Calculated properties

1. CsCuTe in P-6m2: GGA-PBEsol stiffness matrix element C13 11.91 GPa, stiffness matrix element C33 46.00 GPa, stiffness matrix element C44 13.66 GPa, VRH Poisson's ratio 0.259, isotropic aggregate VP 3.196 km/s, polycrystalline transverse sound velocity 1.822 km/s
2. Hf2ZrAl in P4/mmm: GGA-PBEsol stiffness matrix element C13 82.46 GPa, stiffness matrix element C33 170.7 GPa, stiffness matrix element C44 82.93 GPa, orientationally averaged unscreened plasma frequency 3.716 eV, free-carrier plasma energy in the ab plane 3.657 eV, free-carrier plasma energy in the c direction 3.831 eV